First-principles data

Al at the Σ11 (332)[1-10] symmetric tilt grain boundary in fcc Cu, substituting for Cu 1.1 Å from the boundary plane, one solute atom per 1.20 nm² by r2SCAN (remark: this method missed its lab check) -> segregation energy from a substitutional site in bulk Cu (negative if bound) -0.01 eV
cobalt at the coincidence interface joining the (111) face of copper to the tantalum-terminated (0001) face of trigonal Ta2N, 1 solute per 0.72 nm², 13:9 surface unit cell match, twist angle 13.9°, Ta2N strain -1.2% and -1.2% by r2SCAN (remark: not checked against measurements; an idealized interface, with no sites tried inside the Ta2N) -> segregation energy from a substitutional site in bulk Cu (negative if bound) (most stable site) -0.28 eV
Pd segregant at the N-terminated Cu(111)/WC-type TaN(0001) coincidence interface, solute on an Cu site 0.8 Å from the interface, one per 0.66 nm², 4:3 cell match, 30° rotation, TaN strain -0.6% and -0.6% by r2SCAN (remark: not checked against measurements; an idealized interface, with no sites tried inside the TaN) -> segregation energy from a substitutional site in bulk Cu (negative if bound) 0.49 eV